With r²SCAN with semicore states, we obtain for an O atom (bonded to 2 In and 2 Zn at 1.97 to 2.24 Å) in InGaZnO4 with an amorphous structure (undefected host, quenched structure no. 1) (remark: such values missed their lab check; a learned potential made the glass) a C_Q(¹⁷O) of -3.34 MHz.